DFT results

When C2H5N3O3 (No. 9) (external pressure of 2 GPa) is calculated with rVV10, the electron band mass is 2.25 m_0.
We ran HSE03+SOC on InGa3Al3As7 (indium gallium aluminum arsenide) (No. 160) and found that its calculated minimum vertical band gap is 0.910 eV.